Calculated properties

Si dangling bond back-bonded to three Si atoms near the HfO2/Si(001) interface, 0.6 Å into the Si from interface 1, the upper (001) face of Si against HfO2, total charge 0, reaction: Si-H → bare Si + H on a nearby anion by r2SCAN + harmonic transition-state theory (remark: one path at one site in one model; only H's modes are counted; no tunnelling; the same calculation in HSE06 missed its lab check) → kH/kD for the forward reaction at 125 °C 2.3, kH/kD for the forward reaction at 400 °C 1.8
polar-face nitrided SiO2/4H-SiC interface with a C adatom dangling bond over a second-layer C, backed by three Si, 0.5 Å into the amorphous SiO2 from interface 1, the Si face, (0001), of 4H-SiC against nitrided SiO2, total charge -1, reaction: C-H + H in a bond of the channel → bare C + H2 by r2SCAN + harmonic transition-state theory (remark: one path at one site in one model; the bonds that change differ from those named; a lower spin state wasn't relaxed; only H's modes are counted; no tunnelling; the same calculation in HSE06 missed its lab check) → kH/kD for the forward reaction at 125 °C 5.4, kH/kD for the forward reaction at 400 °C 2.7, deuterium kinetic isotope effect (kH/kD) for the backward reaction at 125 °C 2.8, deuterium kinetic isotope effect (kH/kD) for the backward reaction at 400 °C 2.3
SiO2 on (001) silicon, Si dangling bond (backed by three Si, a model of the Pb1 centre) near the interface, 0.6 Å into the Si from interface 2, total charge 0, reaction: Si-H + H2S → Si-SH + H2 by r2SCAN + harmonic transition-state theory (remark: one path at one site in one model; the reactants have a lower arrangement; only H's modes are counted; no tunnelling; not checked against measurements) → kH/kD for the forward reaction at 125 °C 3.1, kH/kD for the forward reaction at 400 °C 2.1